DFT results

With HSE06, we obtain for orthorhombic AuLaCaSe3 (Cmcm) a calculated E_g of 1.91 eV. Calculations on LaAu3Zn4 (P4/mmm) with r²SCAN yield a N(E_F) of 0.45 per eV per atom. Calculations on CsZn4As3 (P4/mmm) with r²SCAN yield a density of states effective mass for electrons of 0.54 m₀, a 300 K effective density of conduction-band states N_C of 1e+19 cm⁻³, an energy difference between the first and second conduction bands of 1.08 eV, an effective mass of holes of 0.47 m₀, a valence-band density-of-states effective mass of 1.6 m₀ and a hole effective density of states (Nv) at 300 K of 4.9e+19 cm⁻³. Calculations on Sc6Ge2SiS3 (C2/m) with r²SCAN yield an interband ε_2 at 3 eV of 9.3 and an interband ε_2 at 5 eV of 7.0. With r2SCAN+rVV10, we obtain for rhombohedral BiFrTe2 (R-3m) a Bader partial charge averaged over Fr sites of 0.75 e, a Bader partial charge averaged over Bi sites of 0.89 e and a Bader partial charge averaged over Te sites of -0.82 e. With r2SCAN+U+rVV10, we obtain for Mg3MnBr8 (R-3m) a calculated E_g of 4.11 eV. With r2SCAN+rVV10, we obtain for triclinic C20H19F (P-1) a m_e* at 15° from [111] of 1.4 m₀, an effective electron mass in the a direction of 1.8 m₀ and a m_e* at 14° from [01−1] of 17 m₀. Calculations on Cu4InGa (F-43m) with r²SCAN yield a Cu 3d partial density of states at the Fermi level per eV per Cu atom of 0.090, an In 5s partial density of states at the Fermi level per eV per In atom of 0.060, an In 5p partial density of states at the Fermi level per eV per In atom of 0.29, a Ga 4s partial density of states at the Fermi level per eV per Ga atom of 0.055 and a Ga 4p partial density of states at the Fermi level per eV per Ga atom of 0.32.